Simulation summary

Crystal & Case & Method & Remark & log10 of the effective first-order rate constant in s⁻¹ for 100 Pa of coreactant at 200 °C & log10 of the effective first-order rate constant in s⁻¹ for 100 Pa of coreactant at 300 °C & log10 of the effective first-order rate constant in s⁻¹ for 100 Pa of coreactant at 400 °C \\
\hline
the gas-phase reaction SiH2(NEt2)2 + HF → SiH2F(NEt2) + HNEt2 & - & transition-state theory on r²SCAN-D4//PBE0-D3(BJ) & not checked against measurements; the reactants first form a complex; the barrier from the reactants' complex may be much higher & 2.7 & 2.5 & 2.4 \\
gas-phase reaction Mo(Me-amd)3 + NH3 → Mo(NH2)(Me-amd)2 + HMe-amd & Me-amd: N,N'-dimethylacetamidinato & transition-state theory on ωB97M-V//PBE0-D3(BJ) & not checked against measurements; the saddle lies below the separated products; a ground state's spin is unsure; the reactants first form a complex; the barrier from the reactants' complex may be much higher & -1.9 & 0.1 & 1.6 \\